HSE06 run on LiTiIrSi (F-43m), neutral Li vacancy, 64-atom cell finished: computed largest energy gap near the Fermi level = 1.797 eV, computed HOMO-LUMO gap = 0.000 eV
BLYP run on La8As3P3N (R-3m), neutral La vacancy (6-fold site), 30-atom cell finished: density of electronic states g(E) within roughly 0.4 eV on either side of the Fermi level = 0.406 states/eV per atom
r2SCAN+D3(BJ) run on Li4CuNCl2 (Immm), (100) surface, 9.0 Å film finished: computed VBM–CBM gap = 0.0 eV
r2SCAN run on Ni4AgAuSn8 (C2/m) finished: density of electronic states g(E) within roughly 0.4 eV on either side of the Fermi level = 0.356 states/eV per atom, excess enthalpy over a mechanical mixture of R-3m Ni₂AuSn₄ and R-3m Ni₂AgSn₄ = 1.287 meV per atom